Simulation summary

crystal, symmetry, system, method, remark, result
Y2AuCuSi2, P-6m2, "(11-20) surface, 8.3 Å film", r²SCAN+SOC, doubtful: it includes the strain energy of another functional's geometry, specific surface energy 1.6 J/m2
YSc4InN6, P-3m1, "P substituting for N (next to 3 Sc and 3 Y), 1 in 18", evGW0@r²SCAN, -, calculated widest DOS gap near the Fermi level EF 0.812 eV; calculated occupied-unoccupied gap 0.812 eV